Computed values

Compound  Space group  Theory  E_f [eV/atom]
tetragonal strontium gold oxide (Sr2AuO4)  I4/mmm  DFT (LDA)  -2.13